First-principles data

Formula & Case & Theory & Remark & Mean length of its Al-O bonds to the surface (before the kick) [Å] & Length of its Al-F bond to the surface (before the kick) [Å] & Length of its F-Al bond to the surface (before the kick) [Å] & Al-F bond length within the group (before the kick) [Å] & Total Bader charge of the group (before the kick) [e] & Bader charge of the kicked Al (before the kick) [e] \\
\hline
rearranged form of amorphous Al2O3 with F, then modified (O replaced by 2 F: 0.9 per nm²) & recoil ejection of AlF from the surface, AlF with its bridging ligands kicked collectively along the outward normal, 3 Al–O + 1 Al–F + 1 F–Al bonds to the surface, Al depth 3.95 Å below the top atom, cell area 1.11 nm², 0 K & r2SCAN & a learned potential made the glass & 1.79 & 1.81 & 1.80 & 1.82 & 1.63 & 2.51 \\